DFT results

formula & space group & system & functional & remark & result \\
\hline
orthorhombic Sc2ZnN & Cmcm, orthorhombic & - & HSE12s & - & calculated bandgap energy 0.00 eV \\
trigonal Ru3Co6Cu5 & P3m1, trigonal & Rh dopant on a Co site (site 5 of 6), x_Rh = 16.7% & LDA & doubtful & average DOS within approximately ±0.4 eV of the Fermi level 1.082 states/eV per atom; spin polarization near E_F -13.78 %; net magnetic moment of the simulation cell (spin only) 5.125 μ_B; largest local magnetic moment (spin contribution) 1.580 μ_B \\